Calculated properties

Within SevenNet-l3i5 (machine-learned potential), CaAs2S3O in Cm is found to have a minimum optical phonon frequency ω_min at the Γ point (imaginary modes negative) of -108.5 cm⁻¹.